DFT results

r2SCAN shifted to the HSE06 gap + SOC run on Rb2UO2Cl4·2H2O (P-1) finished: photon energy at which the direct absorption coefficient reaches 1 μm⁻¹ = 4.21 eV, calculated onset energy in excess of the band gap E_g = 0.20 eV, photon energy at which the direct absorption coefficient reaches 10 μm⁻¹ = 4.46 eV, absorption coefficient at 589 nm from direct transitions = 0.00 per μm, ideal solar cell efficiency for a 0.5 μm thick absorber with direct absorption only = 0.0 %
DFT-r2SCAN run on Zn3Au4Mn (I4/mmm) finished: d_NN(Au–Zn) = 2.72 Å, d_NN(Mn–Au) = 2.75 Å
r2SCAN + SOC run on C13H20N2O (P-1) finished: valence-band spin splitting = 0.00 meV, linear-in-k valence-band spin-splitting parameter = 0.00 eV Å, SOC-induced conduction-band spin splitting = 0.00 meV, conduction-band spin-splitting coefficient α = 0.00 eV Å
DFT-r2SCAN run on Nb2Ru3Sn (Cmmm) finished: resistivity–mean free path product along the worst axis = 29.1 ×10⁻¹⁶ Ω m²